Computed values

With HSE06-D3(BJ)//r2SCAN+rVV10, we obtain for the reaction Ru(dmbd)(CO)3 → Ru(dmbd)(CO)2* + CO (Ru(dmbd)(CO)3 = tricarbonyl(2,3-dimethylbutadiene)ruthenium) on hydroxylated m-HfO2(-111) (2.3 terminal OH/nm², 2.3 bridging OH/nm²) (1.31 nm² periodic slab model) (remark: not checked against measurements) a ΔE_rxn (separated reactants → adsorbed products) of -0.49 eV, an overall reaction energy, separated reactants to separated products of 0.13 eV and a gaseous product desorption energy of 0.62 eV.
With optB88-vdW//r2SCAN+rVV10, we obtain for the reaction Ru(tmm)(CO)3 → Ru(tmm)(CO)2* + CO (Ru(tmm)(CO)3 = tricarbonyl(trimethylenemethane)ruthenium) at a full inhibitor layer of (tert-butyl)(dimethylamino)dimethylsilane (bound by SiMe2(tBu)(NMe2) + H* → SiC6H15* + C2H7N; 0.7 per nm²) on methylated amorphous SiO2 with 2.8 × 10¹⁴ Si-CH3/cm² and 1.4 × 10¹⁴ OH/cm² (SiOCH model) (1.45 nm² periodic slab model) (remark: not checked against measurements; a spectator ligand has slipped on or left its metal; from a constrained structure, not a true saddle; one patch of a glass that a learned potential made; the constraint may raise the top; the slab may have a lower form; the true top may be higher) a transition-state energy relative to the separated reactants of 1.46 eV, an activation energy from the adsorbed state of 2.23 eV and a ΔETS = ETS(with inhibitor) − ETS(without inhibitor), best site on each surface of 0.51 eV.
With optB88-vdW//r2SCAN+rVV10, we obtain for the reaction Ru(cymene)(chd) → Ru(cymene)* + chd (with further changes of bonds; Ru(cymene)(chd) = (1,3-cyclohexadiene)(p-cymene)ruthenium) on TiN(111) covered by a complete O layer continuing the N sublattice, with H on one third of the O atoms (0.93 nm² periodic slab model) (remark: not checked against measurements) an overall energy change from isolated reactants to isolated products (with annealing of the surface) of 0.30 eV.